{"formula": "monoclinic zirconium(IV) oxide", "sg": "P21/c", "case": "complex formed by Nb replacing Zr and a F interstitial (Nb_{Zr}–F_{i}), charge -1, spin 1/2, about C1 symmetry, nucleus: Zr with 7 O at 2.06 to 2.24 Å, 3.42 Å from the atom with the most spin", "xc": "r2SCAN on HSE06 geometries", "remark": "hardly checked against measurements for such a metal; the isotropic part is numerically unsure by about 3 MHz; the isotropic part lacks core polarization; in a test radical the isotropic part was over 25% off the all-electron value", "isotropic ⁹¹Zr hyperfine coupling a [MHz]": -7.45}
{"formula": "HfZrO4", "sg": "Pc", "case": "N on O's site next to Ta on Hf's site, polar orthorhombic phase, Hf and Zr in alternate (001) planes, charge -1, spin 1/2, on the O site with 2 Hf and 2 Zr at a mean 2.19 Å, about C1 symmetry, nucleus: Zr with 7 O at 2.04 to 2.25 Å, 3.46 Å from the atom with the most spin", "xc": "PBEsol on HSE06 geometries", "remark": "hardly checked against measurements for such a metal; the isotropic part is numerically unsure by about 3 MHz; the isotropic part lacks core polarization", "isotropic ⁹¹Zr hyperfine coupling a [MHz]": -10.9}
{"formula": "cubic Y2O3", "sg": "Ia-3", "case": "Zr on Y's site next to a vacancy of O, charge 0, spin 1/2, on the Y site with 6 O at a mean 2.28 Å, about C1 symmetry, nucleus: Zr with 5 O at 2.08 to 2.32 Å, part of the defect and with the most spin", "xc": "r2SCAN on HSE06 geometries", "remark": "the isotropic part is numerically unsure by about 3 MHz; the isotropic part lacks core polarization; in a test radical the isotropic part was over 25% off the all-electron value", "isotropic ⁹¹Zr hyperfine coupling a [MHz]": -15.9}
{"formula": "zircon-type ZrSiO4", "case": "complex formed by Al replacing Si and a H interstitial (Al_{Si}–H_{i}), charge +1, spin 1/2, about C1 symmetry, nucleus: Zr with 8 O at 2.06 to 2.32 Å, 2.23 Å from the atom with the most spin", "xc": "HSE06", "remark": "the isotropic part is numerically unsure by about 3 MHz; the isotropic part lacks core polarization", "isotropic ⁹¹Zr hyperfine coupling a [MHz]": 8.09}